Simulation summary

initially bare Mo(110), after adsorbing 4.8 N per nm², 0.84 nm² cell by RPBE//r²SCAN+rVV10 (remark: r2SCAN+rVV10 missed its lab check on level shifts) -> Φ 4.66 eV, change in work function from the unmodified surface 0.27 eV
reaction SiHCl3(g) → 1/4 Si(s) + 3/4 SiCl4(g) + 1/2 H2(g) by r²SCAN+rVV10//rev-vdW-DF2 (remark: not checked against measurements) -> reaction energy from total electronic energies 0.00 eV, free energy change of the reaction at 200 °C, 1 bar of each gas -0.07 eV, free energy change of the reaction at 300 °C, 1 bar of each gas -0.08 eV, free energy change of the reaction at 400 °C, 1 bar of each gas -0.09 eV
gas-phase reaction Ge(NEtMe)2 → Ge(NHMe)(NEtMe) + C2H4 by CCSD(T)//PBE0-D3(BJ) (remark: not checked against measurements) -> enthalpy of activation at 298 K (one step) 280.7 kJ/mol
isolated slab with 5 metal-atom layers built from bulk P42/nmc ZrO₂ in the (101) orientation, 2 O replaced with 2 NH per face per 45 Å² surface unit cell, indices based on a 3.6 × 3.6 × 5.2 Å unit cell by r²SCAN on r²SCAN+rVV10 geometries (remark: not checked against measurements) -> surface energy σ (mean of both faces, relative to the crystal and free NH3 and H2O at 0 K) 1.98 J/m², energy with respect to the bulk monoclinic (P21/c) phase and isolated NH₃ and H₂O molecules at 0 K 641.9 meV per cation, energy of the parent bulk crystal relative to the bulk monoclinic (P21/c) phase 79.8 meV per cation, ΔE per O → NH substitution vs. the bare slab (NH₃ in, H₂O out, negative if favorable) 1.053 eV
Ni₃Si [No. 221], superlattice intrinsic stacking fault on the (111) plane, fault vector 1/3[1̄1̄2] by r2SCAN meta-GGA (remark: this method missed its lab check) -> fault energy per unit area 418 mJ/m²
the sublimation 1/2 La2(C4H14NSi2)6(s) → LaC12H42N3Si6(g) (C4H14NSi2 has SMILES C[SiH](C)[N-][SiH](C)C), molecular crystal, space group P-1, 2 formula units per primitive cell by r²SCAN-D4//rev-vdW-DF2 (remark: the same calculation in rev-vdW-DF2 missed its lab check on differences between like compounds) -> energy of sublimation in the static-lattice approximation 159.4 kJ/mol, subl. enthalpy (298 K) 152.5 kJ/mol
gas-phase electron–AlFBr collision process yielding the AlF⁺ fragment ion, a neutral Br atom and 2 free electrons by PBE0-D3(BJ)//ωB97X-D3(BJ) (remark: not checked against measurements) -> Eth (thermochemical, 0 K) 11.95 eV
gas-phase ligand exchange Al(N(CH3)2)3 + AlH3 → AlH(N(CH3)2)2 + AlH2(N(CH3)2) by collision theory for hard spheres 5 Å across (remark: not checked against measurements; no saddle was found, and the real rate may be far lower; the pair may be trapped as a complex) -> log10 of an upper limit on the rate constant (cm³ molecule⁻¹ s⁻¹) at 100 °C in the high-pressure limit -9.4, log10 of an upper limit on the rate constant (cm³ molecule⁻¹ s⁻¹) at 200 °C in the high-pressure limit -9.3, log10 of an upper limit on the rate constant (cm³ molecule⁻¹ s⁻¹) at 300 °C in the high-pressure limit -9.3, log10 of an upper limit on the rate constant (cm³ molecule⁻¹ s⁻¹) at 400 °C in the high-pressure limit -9.2
a-Ta₂O₅ (4.7 OH/nm²), reaction SiMe2(NMe2)2 → SiMe2(NMe2)* + NMe2* (SiMe2(NMe2)2 = bis(dimethylamino)dimethylsilane), 1.27 nm² periodic slab model by r²SCAN+rVV10 (remark: not checked against measurements; one patch of a glass that a learned potential made; the slab has a lower form) -> reaction energy from the separated reactants to the adsorbed products -1.53 eV
CH₃CH₂CH₃ on Ni-terminated delta-Ni₂Si(100) (axes b < a < c) by r²SCAN+rVV10//rev-vdW-DF2 (remark: the same calculation in rev-vdW-DF2 missed its lab check on binding energies) -> ΔG_ads (harmonic approximation, 200 °C, 10 Pa) 0.44 eV, ΔG_ads (harmonic approximation, 300 °C, 10 Pa) 0.67 eV, ΔG_ads (harmonic approximation, 400 °C, 10 Pa) 0.90 eV
α-Al2O3 [R-3c], interstitial H next to interstitial H, charge 0, atom: O with 4 Al at 1.87 to 2.01 Å, 1.8 Å from the defect by HSE06 ΔSCF on r²SCAN geometries (remark: such values missed their lab check) -> O 1s binding energy shift with respect to the pristine bulk -0.06 eV
gaseous MgH2⁺, doublet, in loosely held pieces, cation of: magnesium dihydride by ωB97X-D3(BJ) -> Hirshfeld charge on Mg 0.89 e, partial charge per H atom (Hirshfeld) 0.06 e, unpaired spin population on magnesium from Hirshfeld analysis 0.95, Hirshfeld spin on each H 0.03
NF₃/RuAl(110) adsorption system with a bare substrate, coverage 1.00 per nm², reacted: split into N (on Al and Ru) and 3 × F (on Al and Ru), 3 F-N bonds opened by rev-vdW-DF2 (remark: the same calculation in r2SCAN+rVV10 missed its lab check; other products may be lower) -> reaction energy for chemisorption from the gas, with reaction at the surface (negative = exothermic) -9.74 eV
amorphous InGaZnO_x (In/Ga/Zn molar ratio 2/2/1), O atom (neighbours Zn at 2.05 Å (which has 4 O), In at 2.14 Å (6 O), In at 2.15 Å (5 O), In at 2.18 Å (6 O)), pristine, quenched model 8 by HSE06 ΔSCF on r²SCAN geometries (remark: not checked against measurements; a learned potential made the glass) -> oxygen 1s core-level binding energy minus its mean value in the film without defects -0.14 eV
amorphous InGaZnO₄ quenched at 270 K/ps, O atom (bonded to 1 Ga and 2 Zn; 3.45 Å from the defect) at an O vacancy holding one H (charge +1; as H on metal; the missing O was bonded to 1 Ga and 3 Zn; nearest metals Ga at 1.8 Å, Zn at 2.1 Å, Zn at 2.3 Å, Zn at 2.8 Å and Zn at 2.9 Å) by r2SCAN meta-GGA (remark: not checked against measurements; a learned potential made the glass; without the cell's charged background, about 0.2 eV higher per unit of positive charge; with the core hole its sign may differ) -> initial-state O 1s core-level shift (CLS) from the mean O binding energy in the defect-free film 0.22 eV, initial-state ΔBE(O 1s) vs. the same atom without the defect 0.06 eV
wet-etch step in which HCl in water breaks the Y-O bond of the Y₂O₃ cluster model YCl₂(H₂O)-OY(OH)₂(H₂O), 3 additional explicit water molecules, 1 M preassociated etchant, incoming ligand binds to the metal first by PBE0-D3(BJ)/SMD//B3LYP-D4 (remark: this method missed its lab check; the metal has fewer neighbors than in many solids, so may react far more easily than its film; the metal may hold too few waters; ωB97M-V's barriers on metals are below measured ones; forms with a further bridge, which can be much lower, were left out) -> ΔG‡ at 25 °C (maximum rise in G from the reactants or any prior minimum) 54.3 kJ/mol, log10 k (Eyring, per bond, k in s⁻¹, 25 °C, 1 M preassociated etchant) 3.3
bixbyite In₂O₃, Va_In, In site in a shell of 6 O, mean radius 2.18 Å, charge states -2 and -3 with net moments of 1 μB and 0 μB respectively, the -2 state being metastable by DD-r²SCAN (remark: one charge is never the lowest (negative U); such values missed their lab check) -> E_rel (q = -2, from the q = -3 geometry) 1.11 eV, Huang–Rhys factor on the q = -2 potential energy surface, starting from the q = -3 structure 34, effective phonon frequency ħΩ for charge state -2 in the -2/-3 configuration coordinate diagram 28 meV, E_rel (q = -3, from the q = -2 geometry) 1.24 eV, Huang–Rhys factor on the q = -3 potential energy surface, starting from the q = -2 structure 34, effective phonon frequency ħΩ for charge state -3 in the -2/-3 configuration coordinate diagram 33 meV
amorphous InGaZnO_x (In/Ga/Zn molar ratio 2/1/1), Ga atom (bonded to 4 O; 3.94 Å from the defect) at an O vacancy holding one H (charge -1; as H on metal; the missing O was bonded to 3 In and 1 Ga; nearest metals In at 1.8 Å, In at 2.4 Å, Ga at 2.6 Å, In at 3.5 Å and In at 3.6 Å) by r2SCAN meta-GGA (remark: such values missed their lab check; a learned potential made the glass; it may ionize in a larger cell; metals trap two of the electrons, and in HSE06 such forms are almost never as stable as charge +1; includes a lasting rearrangement of the glass) -> ⁷¹Ga quadrupole coupling C_Q (eQV_zz/h) -7.2 MHz, EFG asymmetry parameter η 0.74
SiGe cluster model Ge(SiH₃)F₂-H undergoing Ge-H oxidation by aqueous HO₂⁻, reactants plus 3 explicit H2O, etchant conc. 1 M, multistep oxidative route by ωB97M-V/SMD//B3LYP-D4 (remark: this method missed its lab check; probably too high, as this functional overestimates saddles with a long O-O bond; ωB97M-V's barriers for Ge and SiGe are far above those from measured etch rates) -> ΔG‡ component at 25 °C from the electronic energy in vacuum 150.5 kJ/mol, solvation contribution to the Gibbs free energy of activation (implicit solvent, 25 °C) -8.4 kJ/mol, ZPE correction to the activation free energy at 25 °C -14.1 kJ/mol, ΔH‡_thermal (25 °C, excl. ZPE) 1.7 kJ/mol, entropic contribution (−TΔS‡) to the Gibbs free energy of activation at 25 °C -3.8 kJ/mol
amorphous InGaZnO_x (In/Ga/Zn molar ratio 1/1/2), Ga atom (bonded to 4 O; 3.59 Å from the defect) at an O vacancy holding one H (charge -1; as H on metal; the missing O was bonded to 3 In and 1 Zn; nearest metals Zn at 1.9 Å, In at 2.2 Å, In at 2.6 Å, In at 3.1 Å and Zn at 3.7 Å) by HSE06 on r²SCAN geometries (remark: such values missed their lab check; a learned potential made the glass; metals trap two of the electrons, and in HSE06 such forms are almost never as stable as charge +1; includes a lasting rearrangement of the glass) -> ⁷¹Ga quadrupole coupling C_Q (eQV_zz/h) -13.8 MHz
gaseous MoHF2⁺, triplet, cation of: difluorohydridomolybdenum by ωB97X-D3(BJ) -> Hirshfeld charge on Mo 1.21 e, Hirshfeld charge on H -0.01 e, partial charge per F atom (Hirshfeld) -0.10 e, unpaired spin population on molybdenum from Hirshfeld analysis 1.94, unpaired spin population on hydrogen from Hirshfeld analysis 0.03, Hirshfeld spin on each F 0.01
OH/H-terminated Ge(100)-(2×1) (one of each per dimer, all OH on the same side of the dimer row), band of the rock of CH3 bonded to N (the 3rd highest in wavenumber of 3 such; 6 modes per cell) at the reacting site after the step O-H* + Hf(NMe2)4 → O-Hf(NMe2)3* + HNMe2, slab model with a cell area of 1.3 nm² by r²SCAN+rVV10 (remark: not checked against measurements; this method's intensities are noisy on Si and Ge, and weak ones by twofold or more; the product may have lower forms) -> infrared intensity I⊥ (per cell, field perpendicular to the surface plane) 7.4 km/mol
the gas-phase ion-pair formation e⁻ + Fe(CO)4(PH3) → Fe(CO)3(PH3)⁻ + CO⁺ + e⁻ by r²SCAN-D4//ωB97X-D3(BJ) (remark: not checked against measurements) -> Eth (thermochemical, 0 K) 13.76 eV
(0001) surface of β-Si₃N₄ with OH and NH coverages of 6.0 and 6.0 nm⁻², Cl atom (in Cl3Hf; bonded to Hf; one of 3 alike) of the adsorbed product of the step O-H* + HfCl4 → O-HfCl3* + HCl, 0.67 nm⁻² coverage by r²SCAN on r²SCAN+rVV10 geometries (remark: the surface is metastable, as it has a lower form; the product may have lower forms) -> ground-state partial charge on Cl from Bader analysis -0.60 e, Bader charge of Cl with the core hole (hole charge included) 0.12 e, adsorbate's uptake of Bader electrons in response to core ionisation (overstates the charge transfer) 0.13, initial-state ΔBE(Cl 2p3/2) range across like atoms (max − min) 0.17 eV